First-principles data

At the rev-vdW-DF2 level, O diffusion into the Ni/Si-terminated NiSi(111) surface (axes b < a < c, the most weakly bound atom of an adsorbed layer of 5.2 O atoms/nm² (4 per cell), with the others left on the surface, from its most stable site on the surface to that up to 2.15 Å deep) (remark: not checked against measurements; the layer reconstructs the surface, and other reconstructions may be lower; rough, as the saddle is mainly a motion of other atoms; the saddle leads to a state with a displaced host atom) shows a ZPE correction to the activation energy of -0.03 eV and a kinetic prefactor (300 °C) of 8.1e+12 s⁻¹.